DFT results

1. HfTi2Ni3PdAs4 (Pm): DFT (r2SCAN) modulus of elasticity in shear 69.3 GPa, Young's modulus E 180 GPa, Poisson coefficient 0.30, theoretical density 8.39 g/cc, inverse volume compressibility 146 GPa, universal anisotropic index 0.13
2. NbPt2Zn (P4/mmm): DFT (r2SCAN) modulus of elasticity in shear 98.4 GPa, Young's modulus E 256 GPa, Poisson coefficient 0.30, theoretical density 15 g/cc, inverse volume compressibility 217 GPa, universal anisotropic index 0.50
3. RbH3P2O6 (P-1): DFT (r2SCAN) modulus of elasticity in shear 9.6 GPa, Young's modulus E 24.9 GPa, Poisson coefficient 0.30, theoretical density 2.57 g/cc, inverse volume compressibility 20.7 GPa, universal anisotropic index 1.5
4. Sr6Rh5O15 (R32): DFT (r2SCAN) modulus of elasticity in shear 45.9 GPa, Young's modulus E 119 GPa, Poisson coefficient 0.30, theoretical density 6.03 g/cc, inverse volume compressibility 96.6 GPa, universal anisotropic index 0.30
5. Sr6RhIr (Amm2): r2SCAN+rVV10 modulus of elasticity in shear 12.6 GPa, Young's modulus E 31.7 GPa, Poisson coefficient 0.26, theoretical density 4.71 g/cc, inverse volume compressibility 21.1 GPa, universal anisotropic index 0.45
6. MgIrNbO6 (P4_2nm): DFT (r2SCAN) modulus of elasticity in shear 90.5 GPa, Young's modulus E 235 GPa, Poisson coefficient 0.30, theoretical density 6.74 g/cc, inverse volume compressibility 193 GPa, universal anisotropic index 1.4
7. Rb2IrF6 (P-3m1): DFT (r2SCAN) modulus of elasticity in shear 13.5 GPa, Young's modulus E 35.2 GPa, Poisson coefficient 0.30, theoretical density 5.42 g/cc, inverse volume compressibility 29.5 GPa, universal anisotropic index 0.15
8. Y3Pd2 (R-3): DFT (r2SCAN) modulus of elasticity in shear 9.2 GPa, Young's modulus E 26.4 GPa, Poisson coefficient 0.44, theoretical density 6.49 g/cc, inverse volume compressibility 70.9 GPa, universal anisotropic index 7.4
9. Ca5AgZn4 (P4/mmm): DFT (r2SCAN) modulus of elasticity in shear 22.0 GPa, Young's modulus E 55.2 GPa, Poisson coefficient 0.25, theoretical density 3.86 g/cc, inverse volume compressibility 37.3 GPa, universal anisotropic index 0.62
10. NiCu4Zn4 (I4/mmm): DFT (r2SCAN) modulus of elasticity in shear 45.5 GPa, Young's modulus E 123 GPa, Poisson coefficient 0.35, theoretical density 8.66 g/cc, inverse volume compressibility 137 GPa, universal anisotropic index 2.6
11. dimanganese nitride (P4_2/mnm): DFT (r2SCAN) modulus of elasticity in shear 67.5 GPa, Young's modulus E 171 GPa, Poisson coefficient 0.27, theoretical density 6.03 g/cc, inverse volume compressibility 124 GPa, universal anisotropic index 2.3 [measured: Mn2N (phase not stated): density = 6.572 g/cm³ (X-ray density)]
12. Ni2SbTe3 (C2/m): DFT (r2SCAN) modulus of elasticity in shear 18.7 GPa, Young's modulus E 49.1 GPa, Poisson coefficient 0.31, theoretical density 7.51 g/cc, inverse volume compressibility 37.9 GPa, universal anisotropic index 2.3
13. La17Al4Si9N33 (F-43m): DFT (r2SCAN) modulus of elasticity in shear 66.6 GPa, Young's modulus E 173 GPa, Poisson coefficient 0.30, theoretical density 5.79 g/cc, inverse volume compressibility 146 GPa, universal anisotropic index 0.00
14. Co3AuN (Pm-3m): DFT (r2SCAN) modulus of elasticity in shear 93.4 GPa, Young's modulus E 244 GPa, Poisson coefficient 0.31, theoretical density 11.5 g/cc, inverse volume compressibility 212 GPa, universal anisotropic index 0.07
15. shandite-type Pd3Tl2S2: DFT (r2SCAN) modulus of elasticity in shear 17.1 GPa, Young's modulus E 46.9 GPa, Poisson coefficient 0.37, theoretical density 9.30 g/cc, inverse volume compressibility 60.8 GPa, universal anisotropic index 0.67
16. TiMn3Pt12 (P4/mmm): DFT (r2SCAN) modulus of elasticity in shear 96.7 GPa, Young's modulus E 255 GPa, Poisson coefficient 0.32, theoretical density 17.7 g/cc, inverse volume compressibility 234 GPa, universal anisotropic index 0.33
17. RbSm2CuSe4 (Cmcm): r2SCAN+rVV10 modulus of elasticity in shear 27.4 GPa, Young's modulus E 69.5 GPa, Poisson coefficient 0.27, theoretical density 5.90 g/cc, inverse volume compressibility 49.9 GPa, universal anisotropic index 0.45
18. Mg5Hg3 (P63/mcm): DFT (r2SCAN) modulus of elasticity in shear 26.6 GPa, Young's modulus E 67.2 GPa, Poisson coefficient 0.26, theoretical density 6.96 g/cc, inverse volume compressibility 46.9 GPa, universal anisotropic index 0.09
19. BaGeN2 (Cmce): DFT (r2SCAN) modulus of elasticity in shear 28.3 GPa, Young's modulus E 77.3 GPa, Poisson coefficient 0.37, theoretical density 5.96 g/cc, inverse volume compressibility 93.3 GPa, universal anisotropic index 6.5
20. Rb2NaMoF6 (Fm-3m): r2SCAN+U modulus of elasticity in shear 25.5 GPa, Young's modulus E 64.6 GPa, Poisson coefficient 0.27, theoretical density 4.19 g/cc, inverse volume compressibility 46.0 GPa, universal anisotropic index 0.32 [measured: density = 4.13 g/cm³ (elpasolite, powder)]
21. cubic Laves phase titanium diberyllide: DFT (r2SCAN) modulus of elasticity in shear 119 GPa, Young's modulus E 273 GPa, Poisson coefficient 0.14, theoretical density 3.29 g/cc, inverse volume compressibility 128 GPa, universal anisotropic index 0.04 [measured: density = 3.262 g/cm³ (X-ray density)]
22. Fe3(AsO4)2(O2)4 (P1): r2SCAN+U modulus of elasticity in shear 19.2 GPa, Young's modulus E 49.9 GPa, Poisson coefficient 0.30, theoretical density 3.35 g/cc, inverse volume compressibility 37.8 GPa, universal anisotropic index 2.2
23. Sc3SiSe2 (C2/c): DFT (r2SCAN) modulus of elasticity in shear 57.1 GPa, Young's modulus E 140 GPa, Poisson coefficient 0.22, theoretical density 4.33 g/cc, inverse volume compressibility 83.9 GPa, universal anisotropic index 0.41
24. RhNbO4 (P2/c): DFT (r2SCAN) modulus of elasticity in shear 74.6 GPa, Young's modulus E 202 GPa, Poisson coefficient 0.35, theoretical density 6.53 g/cc, inverse volume compressibility 219 GPa, universal anisotropic index 1.4